Computed values

formula, space group, theory, result
monoclinic Pb4S2SeTe, "P2/m, No. 10", GGA-PBE, mean nearest-neighbour (NN) distance of sulfur for a coordination number of 6 3.031 Å
tetragonal Sr3CaHg2Sn2 intermetallic, "P-4m2, No. 115", PET-MAD-S 1.6 (machine-learned potential), polycrystalline transverse sound velocity 2.215 km/s; Debye temperature from elastic constants 231.5 K